Simulation summary

[r²SCAN] RhTbSr3O6 (R-3c), temperature: 300 K: lattice thermal conductivity within one 100 nm grain (a) = 3.0 W/(m K), lattice thermal conductivity within one 100 nm grain (b) = 3.0 W/(m K), lattice thermal conductivity within one 100 nm grain (c) = 5.2 W/(m K)
[r2SCAN+SOC] Cu2Ba2TeSF2 (P4mm), holes: highest power factor over relaxation time (with a coefficient of at least 100 microvolt per K, 300 K) = 5.7 ×10¹⁰ W/(m K² s)